## monoclinic gallium gold sulfide GaAuS3 in C2/c
PET-MAD-S 1.6+D3(BJ) (machine-learned potential) results
volume: 20 Å³/atom

## rhombohedral lithium bismuth niobium oxide Li2BiNbO6 in R3
HSE06 results
calculated smallest direct gap: 2.906 eV